Cd₂HgS₂Se (R3m) was studied in MVS, where its directional harmonic mean hole mass ⟨1/m_h*⟩⁻¹ equals 0.368 m_0.